Formula	Space group	System	Theory	Density of states within about 0.4 eV of the Fermi level [states/eV per atom]	Energy relative to the unstrained cell [meV/atom]	Mean in-plane stress, positive in tension [GPa]
Hf3CN2	No. 10	+1% biaxial strain in the (100) plane	PBEsol	0.255	4.098	5.673